formula & system & method & remark & threshold recoil energy E$_{th}$ [eV] & minimum recoil energy for ejection over the removal energy at frozen geometry \\
\hline
Si(100)-(2×1), with one OH and one H on each dimer, and every OH on the same side of the row & recoil ejection of Si(OH) from the surface, kick along the outward normal to the group Si(OH) as a whole, which has 3 Si-Si bonds to the surface and whose Si lies 2.04 Å below the highest atom, 1.18 nm² cell at 0 K & r2SCAN molecular dynamics & this method missed its lab check on differences between elements' cohesive energies; the threshold for a recoil of one of its atoms alone could be quite different & 8.45 & 1.34 \\